Formula	Symmetry	Functional	Bulk modulus B [GPa]
Y2CuAl	P4/mmm	PBEsol	72